Simulation summary

r2SCAN+rVV10 run on V6IrNi (Pm-3), Au substituting for Ir, 1 in 4 finished: near-Fermi-level density of states (DOS, window half-width ≈ 0.4 eV) = 1.044 states/eV per atom
MACE-MPA-0 (machine-learned potential) run on intermetallic PdAuIn2 (P-3m1, trigonal) finished: K0 = 73 GPa
DFT-LDA run on Sn2Sb2Se5 (P-3m1, trigonal) finished: calculated energy gap between occupied and unoccupied states = 0.109 eV
DFT (PBEsol) run on magnesium tin nitride (MgSnN2) (Pna2_1, orthorhombic), (100) surface, film thickness 14.8 Å finished: E_vac − E_CBM = 4.49 eV
SCAN+rVV10 run on PdNi2P (Cmcm), (001) surface, 9.7 Å film finished: near-Fermi-level density of states (DOS, window half-width ≈ 0.2 eV) = 0.550 states/eV per atom
r2SCAN+D3(BJ) run on W2Se3Te (P2/m), sheet, 1 layer finished: calculated band-gap energy = 1.55 eV
DFT (PBEsol) run on post-perovskite calcium iridate, (110) surface, film thickness 12.1 Å (remark: doubtful) finished: highest spin moment of any atom = 0.000 μB
sX-LDA run on ordered LiTe0.5S1.5 (P2_1/c, monoclinic), (001) surface, film thickness 11.5 Å finished: E_vac − E_CBM = 4.62 eV
r2SCAN+D3(BJ) run on CaC12 (P6/mmm) (remark: doubtful) finished: length of lattice vector c = 7.664 Å, average spacing between adjacent layers = 7.664 Å
optPBE-vdW run on yttrium platinum silicide (Y3Pt2Si3) (Cmcm, orthorhombic), (110) surface, film thickness 7.8 Å finished: E_vac − EF = 3.51 eV
vdW-DF2 run on intermetallic NiAuAgIn2 (P3m1, trigonal), neutral antisite Ag on the Au sublattice, 30-atom simulation cell, with respect to the elemental phases (remark: doubtful: it includes the strain energy of another functional's geometry) finished: E_form = 0.22 eV
DFT (r2SCAN) run on yttrium scandium antimonide (YScSb2) (Pmmn, orthorhombic), (100) surface, film thickness 8.4 Å finished: average nearest-neighbour interatomic distance = 2.897 Å, z_max − z_min of the slab's atomic positions = 6.789 Å, shortest interatomic contact = 2.787 Å
DFT (r2SCAN) run on barium gallium nitride (Ba6Ga5N) (R-3c, rhombohedral), neutral vacancy on the Ga sublattice (3-fold site), periodic cell with 24 atoms finished: mean outward relaxation of the nearest neighbours around the defect = -0.013 Å, largest host-atom relaxation distance = 0.096 Å
HSEsol run on scandium titanium tin nitride (ScTiSnN) (P6_3mc, hexagonal), (10-10) surface, film thickness 13.7 Å finished: near-Fermi-level density of states (DOS, window half-width ≈ 0.2 eV) = 0.408 states/eV per atom
DFT (r2SCAN) run on OsCs2Cl5Br (I4mm, tetragonal), (100) surface, film thickness 3.6 Å finished: E_vac − E_CBM = 4.77 eV
PBEsol+DMFT run on RhClI2 (C2/m, monoclinic), sheet, 1L finished: largest long-lived d-shell local moment in the paramagnetic state = 0.033 μB, largest unscreened (instantaneous) d-shell local moment = 1.134 μB